Q: What does LAK on r2SCAN geometries give for an O atom (bonded to 4 In; 3.30 Å from the defect) at interstitial H (charge -1; as H on metal; nearest metals In at 1.9 Å, In at 1.9 Å, In at 2.6 Å, In at 2.6 Å and In at 3.8 Å) in a-In2O3 (remark: such values missed their lab check; a learned potential made the glass; usually not the lowest form at this charge)?
A: The quadrupole coupling C_Q of ¹⁷O is 1.05 MHz.

Q: What does HSE06 on r2SCAN geometries give for an O atom (bonded to 2 In and 1 Zn; 3.26 Å from the defect) at interstitial H (charge -1; as H on metal; nearest metals Zn at 1.6 Å, In at 2.5 Å, Zn at 2.7 Å, Zn at 3.0 Å and In at 3.1 Å) in InGaZnO4 (amorphous, low density, 4.75 g/cm³) (remark: such values missed their lab check; a learned potential made the glass; usually not the lowest form at this charge; includes a lasting rearrangement of the glass)?
A: The quadrupole coupling C_Q of ¹⁷O is 5.02 MHz.